Calculated properties

When V_O defect in the interface region of Al₂O₃ on Al₀.₂₅Ga₀.₇₅N(0001) (Al₀.₂₅Ga₀.₇₅N(0001̄)/a-Al₂O₃, N face, interface 2, 1.1 Å into a-Al₂O₃, site coordinated by 3 Al) is calculated with TASK (remark: one site in one model; a nearby site is lower; a lower state of another sort isn't counted; the defect moves or rebonds away from this site; a lower structure may be missing; the same calculation in HSE06 missed its lab check), the thermodynamic charge transition level ε(+2/0) referenced to the Al₀.₂₅Ga₀.₇₅N valence band maximum is 1.00 eV.
When an N vacancy near the interface of Si3N4 on the polar faces of Al0.25Ga0.75N (1.4 Å into the amorphous Si3N4 from interface 2, the N face, (000-1), of Al0.25Ga0.75N against Si3N4, at a site bonded to 3 Si) is calculated with TASK (remark: one site in one model; a metastable level in HSE06; the same calculation in HSE06 missed its lab check), the thermodynamic charge transition level ε(+1/0) referenced to the Al₀.₂₅Ga₀.₇₅N valence band maximum is 3.16 eV.
We ran TASK on an N dangling bond (backed by three Ga) with added H near the interface of SiO2 on the polar faces of Al0.25Ga0.75N (1.1 Å inside Al₀.₂₅Ga₀.₇₅N from interface 2, SiO₂/Al₀.₂₅Ga₀.₇₅N on the (0001̄) N face) (remark: one site in one model; one charge is only metastable; a lower structure may be missing; the same calculation in HSE06 missed its lab check) and found that its thermodynamic charge transition level ε(+2/+1) referenced to the Al₀.₂₅Ga₀.₇₅N valence band maximum is -1.16 eV and its thermodynamic charge transition level ε(+1/0) referenced to the Al₀.₂₅Ga₀.₇₅N valence band maximum is -0.20 eV.